First-principles data

r2SCAN meta-GGA predicts that Liᵢ in HfZrO₄ (HZO) (space group P2₁/c, #14) (remark: may include the filling of a band) has a binding energy of a single interstitial Li atom of -0.57 eV and an insertion voltage for a single Li atom of -0.57 V.